According to GGA-PBEsol, MnNb₆Tl (space group Pm3̄) has a wavenumber of the lowest-lying optical phonon at the Brillouin zone centre (negative if imaginary) of 111.8 cm-1. At the PET-OMAD-S (machine-learned potential) level, Al₄TiZr (space group F4̄3m) shows a wavenumber of the lowest-lying optical phonon at the Brillouin zone centre (negative if imaginary) of 135.2 cm-1. At the MACE-MPA-0 (machine-learned potential) level, CrHfN₇Nb₅ (space group I4mm) shows a wavenumber of the lowest-lying optical phonon at the Brillouin zone centre (negative if imaginary) of 32.85 cm-1. At the MACE-MPA-0 (machine-learned potential) level, InPd₂Pt₅ (space group I4/mmm) shows a wavenumber of the lowest-lying optical phonon at the Brillouin zone centre (negative if imaginary) of 69.26 cm-1. At the GGA-PBEsol level, N₃Sc₂ (space group P3̄m1) (remark: doubtful) shows a wavenumber of the lowest-lying optical phonon at the Brillouin zone centre (negative if imaginary) of -97.49 cm-1. According to r²SCAN, In₃KSb₂Te₂ (space group P4̄m2) has a wavenumber of the lowest-lying optical phonon at the Brillouin zone centre (negative if imaginary) of 17.54 cm-1. According to EAM (force field), gamma AlTi ([110] axis strained uniaxially by +2.25%) has a wavenumber of the lowest-lying optical phonon at the Brillouin zone centre (negative if imaginary) of 144.1 cm-1. At the GFN1-xTB (tight binding) level, AlGaIn₆N₈ (space group P3m1) shows a wavenumber of the lowest-lying optical phonon at the Brillouin zone centre (negative if imaginary) of 60.93 cm-1. At the MACE-MPA-0 (machine-learned potential) level, Nb₂O₆Sr (space group Pmma) shows a wavenumber of the lowest-lying optical phonon at the Brillouin zone centre (negative if imaginary) of -134.4 cm-1. According to PET-OMat-S (machine-learned potential), Al₅Co₂Sc (space group I4/mmm) has a wavenumber of the lowest-lying optical phonon at the Brillouin zone centre (negative if imaginary) of 170.3 cm-1. At the rev-vdW-DF2 level, Hf₂Se₆Te (space group P3̄1m) shows a wavenumber of the lowest-lying optical phonon at the Brillouin zone centre (negative if imaginary) of 38.48 cm-1. At the MACE-MPA-0 (machine-learned potential) level, Ca₂OS (space group Pmma) shows a wavenumber of the lowest-lying optical phonon at the Brillouin zone centre (negative if imaginary) of -57.29 cm-1. According to DFT-LDA, Cl₄Li₂Mn (space group I4̄2m) has a wavenumber of the lowest-lying optical phonon at the Brillouin zone centre (negative if imaginary) of 77.86 cm-1. According to rVV10, C2H3P (space group Cmc21) (at 1.5 GPa) has a wavenumber of the lowest-lying optical phonon at the Brillouin zone centre (negative if imaginary) of 91.42 cm-1. According to r2SCAN+D3(BJ), C28H20N2O2S2 (space group P21/c) (at 1 GPa) has a wavenumber of the lowest-lying optical phonon at the Brillouin zone centre (negative if imaginary) of 35.25 cm-1. At the MACE-MPA-0 (machine-learned potential) level, AsGaIn₄Sb₄ (space group I4̄m2) shows a wavenumber of the lowest-lying optical phonon at the Brillouin zone centre (negative if imaginary) of 38.00 cm-1. At the GGA-PBEsol level, CuO₂Pb (space group Cmmm) shows a wavenumber of the lowest-lying optical phonon at the Brillouin zone centre (negative if imaginary) of -40.96 cm-1. According to r²SCAN, MnCo7 (space group P-6m2) (remark: doubtful) has a wavenumber of the lowest-lying optical phonon at the Brillouin zone centre (negative if imaginary) of 62.11 cm-1. According to GGA-PBEsol, GeLiLuNi (space group F4̄3m) has a wavenumber of the lowest-lying optical phonon at the Brillouin zone centre (negative if imaginary) of 162.9 cm-1 and a birefringence Δn (ne − no) of 0.000. According to GGA-PBEsol, Ca7As3O2 (space group I4/mmm) has a wavenumber of the lowest-lying optical phonon at the Brillouin zone centre (negative if imaginary) of 65.39 cm-1. At the r²SCAN level, MgAg2SiSe4 (space group I-42m) shows a wavenumber of the lowest-lying optical phonon at the Brillouin zone centre (negative if imaginary) of 38.68 cm-1. According to MACE-MPA-0 (machine-learned potential), AgCs₃Ge₄ (space group Pmmn) has a wavenumber of the lowest-lying optical phonon at the Brillouin zone centre (negative if imaginary) of 17.97 cm-1. According to PET-OMat-S (machine-learned potential), Co₂Nb₃Si₄W (space group C2) has a wavenumber of the lowest-lying optical phonon at the Brillouin zone centre (negative if imaginary) of 80.81 cm-1. According to WC, CrF₆In (space group R3̄) has a wavenumber of the lowest-lying optical phonon at the Brillouin zone centre (negative if imaginary) of 122.5 cm-1.